{"formula": "Mg1 Pd2 Pt1", "sg": "No. 225", "xc": "r2SCAN meta-GGA", "plasma energy [eV]": 2.38, "Fermi-surface rms average of vF [×10⁵ m/s]": 2.96, "ρ0 × λ [×10⁻¹⁶ Ω m²]": 29.0}
{"formula": "Ga3 Ge1", "sg": "No. 123", "xc": "r2SCAN meta-GGA", "Fermi-level DOS projected onto Ga 4s orbitals (per eV per Ga atom)": 0.11, "Fermi-level DOS projected onto Ga 4p orbitals (per eV per Ga atom)": 0.24, "Fermi-level DOS projected onto Ge 4s orbitals (per eV per Ge atom)": 0.063, "Fermi-level DOS projected onto Ge 4p orbitals (per eV per Ge atom)": 0.40}
{"formula": "Co2 La8 S1", "sg": "No. 12", "xc": "r2SCAN meta-GGA", "total magnetic moment per atom [Bohr magnetons per atom]": 0.0}
{"formula": "In2 Pt2 Rh1 Zn1 Zr3", "sg": "No. 38", "xc": "r2SCAN meta-GGA", "principal EFG component Vzz at the Rh site [×10²¹ V/m²]": 8.43, "Rh-site field-gradient asymmetry parameter": 0.45, "principal EFG component Vzz at the Zn site [×10²¹ V/m²]": -1.56, "Zn-site field-gradient asymmetry parameter": 0.53, "magnitude of e²qQ/h at the Zn site [MHz]": 4.60, "highest NQR transition frequency for Zn [MHz]": 1.31}
{"formula": "Br6 Li2 Mn1 Sr1", "sg": "No. 146", "xc": "r²SCAN+U+rVV10 shifted to the HSE06 gap", "long-wavelength limit of the optical refractive index n∞": 1.84, "high-frequency dielectric constant": 3.37, "real part of the complex refractive index at 589 nm": 1.87, "long-wavelength refractive-index anisotropy": 0.007, "refractive-index anisotropy at 589 nm": 0.008, "Abbe coefficient": 33}
{"formula": "C10H10Cl4I2N2O2U", "sg": "No. 12", "xc": "r2SCAN meta-GGA", "r2SCAN band gap before spin-orbit correction [eV]": 2.34}
{"formula": "Pb2 Se3 Tl2", "sg": "No. 12", "xc": "HSE06 hybrid DFT", "theoretical smallest valence-to-conduction band separation at the same k-point [eV]": 1.20, "theoretical energy gap including spin-orbit interaction [eV]": 0.46, "theoretical minimum vertical band gap in the presence of SOC [eV]": 0.77}
{"formula": "Co1 O3 Rb1 Tl1", "sg": "No. 2", "xc": "r²SCAN+U", "electron mass in a direction 11° away from the perpendicular to the b–c plane [mₑ]": 0.41, "effective electron mass at 11° to the ab-plane normal [mₑ]": 0.55, "conduction-band effective mass at 6° to the b direction [mₑ]": 0.62}
{"formula": "As4 Ni1 Pd3 Ti2 Zr1", "sg": "No. 6", "xc": "r2SCAN meta-GGA", "Zr 4d orbital occupancy per atom": 3.1, "normalized first moment of the occupied Zr 4d projected density of states about EF [eV]": -2.92, "Ti 3d orbital occupancy per atom": 2.9, "normalized first moment of the occupied Ti 3d projected density of states about EF [eV]": -2.30, "Ni 3d orbital occupancy per atom": 8.9, "normalized first moment of the occupied Ni 3d projected density of states about EF [eV]": -2.10}
{"formula": "Ba1 P2 Pd4", "sg": "No. 136", "xc": "r2SCAN meta-GGA", "ε2^inter(3 eV)": 11, "ε2^inter(5 eV)": 6.3}
{"formula": "Br2 Cl2 Mn1 Tl2", "sg": "No. 12", "xc": "r²SCAN+U+rVV10", "electron effective mass along a direction 2° from [001] [mₑ]": 0.36, "b-axis electron effective mass [mₑ]": 0.61, "electron mass in a direction 2° away from the perpendicular to the b–c plane [mₑ]": 1.6}
{"formula": "Ti3In2Ga", "sg": "Cmmm", "xc": "r2SCAN meta-GGA", "In–Ga nearest-neighbor distance [Å]": 2.88, "minimum Ti–Ti interatomic distance [Å]": 2.88}
{"formula": "Mg2AgGa2Al2", "sg": "C2/m", "xc": "r2SCAN meta-GGA", "ε2^inter(0.5 eV)": 72, "ε2^inter(0.75 eV)": 58, "ε2^inter(1 eV)": 44, "ε2^inter(1.25 eV)": 34, "ε2^inter(1.5 eV)": 30, "ε2^inter(2 eV)": 26}
{"formula": "Mg1 Pd2 Sb1", "sg": "No. 194", "xc": "r2SCAN meta-GGA", "unscreened Drude ħω_p [eV]": 4.81, "lowest unscreened intraband plasma energy over electric-field directions [eV]": 4.29, "energy of the lowest-lying plasmon [eV]": 12.11, "solar absorptance of an opaque sample [%]": 49, "visible light transmission (VLT) through a 10 nm film [%]": 28, "spectral width of the indefinite-permittivity range [eV]": 0.00}
{"formula": "Sr11Ga4Sn3", "sg": "Fm-3m", "case": "119Sn Mössbauer spectrum", "xc": "r2SCAN meta-GGA", "Sn isomer shift δ (vs. CaSnO3 or SnO2) [mm/s]": 1.87, "tin quadrupole splitting Δ [mm/s]": -0.56, "principal EFG component Vzz at the Sn site [×10²¹ V/m²]": 6.70, "Sn-site field-gradient asymmetry parameter": 0.00}
{"formula": "GdCrO4", "sg": "I4122", "xc": "r²SCAN+U", "hole eff. mass (ab plane) [mₑ]": 12, "hole eff. mass (c direction) [mₑ]": 2.7}
{"formula": "Cd1 In1 Li1 O3", "sg": "No. 11", "xc": "r2SCAN meta-GGA", "E_form [eV/atom]": -1.7}
{"formula": "KAgPuTe3", "sg": "Cmcm", "xc": "r²SCAN+rVV10", "K 3p orbital occupancy per atom": 6.0, "occupied K 3p band centre relative to the VBM [eV]": -13.91, "Ag 4d orbital occupancy per atom": 9.8, "occupied Ag 4d band centre relative to the VBM [eV]": -4.14, "Pu 6d orbital occupancy per atom": 2.5, "Pu 5f orbital occupancy per atom": 5.2}
{"formula": "Cu4Zn3Ga2", "sg": "R-3m", "xc": "r2SCAN meta-GGA", "stiffness matrix element C11 [GPa]": 189, "stiffness matrix element C12 [GPa]": 94.6, "stiffness matrix element C13 [GPa]": 57.1, "stiffness matrix element C33 [GPa]": 222, "stiffness matrix element C44 [GPa]": 34.6, "stiffness matrix element C14 [GPa]": 29.9}
{"formula": "Al4 Ba1 Rh1 Si2", "sg": "No. 123", "xc": "r2SCAN meta-GGA", "unscreened Drude ħω_p [eV]": 3.53, "lowest unscreened intraband plasma energy over electric-field directions [eV]": 3.12, "energy of the lowest-lying plasmon [eV]": 14.65, "solar absorptance of an opaque sample [%]": 46, "visible light transmission (VLT) through a 10 nm film [%]": 22, "spectral width of the indefinite-permittivity range [eV]": 0.00}
{"formula": "Bi6 Ge1 Se10", "sg": "No. 166", "xc": "r²SCAN+rVV10", "modulus of rigidity [GPa]": 21.9, "Young's modulus E [GPa]": 54.6, "Poisson's ratio": 0.24, "ρ_calc [g/cm3]": 7.33, "B [GPa]": 32.7, "elastic anisotropy index Aᵁ": 1.5}
{"formula": "Mg1 Ni5 Ti4", "sg": "No. 123", "xc": "r2SCAN meta-GGA", "lightness (L*)": 70, "a*": -3, "b* (CIELAB color)": -10, "colour coordinate C* (CIELAB)": 11}
{"formula": "Ba3 Pd4 Si4", "sg": "No. 71", "xc": "r2SCAN meta-GGA", "abs. cross section per particle volume (small sphere in water, 400–700 nm) [μm²/μm³]": 29, "abs. cross section per particle volume (small sphere in water, 700–1350 nm) [μm²/μm³]": 7.3}
{"formula": "Ag2BAsS4", "sg": "Pmn21", "xc": "r2SCAN meta-GGA", "Ag 4d orbital occupancy per atom": 9.8, "occupied Ag 4d band centre relative to the VBM [eV]": -3.31, "B 2p orbital occupancy per atom": 2.3, "As 4s orbital occupancy per atom": 1.8, "occupied As 4s band centre relative to the VBM [eV]": -10.75, "As 4p orbital occupancy per atom": 2.7}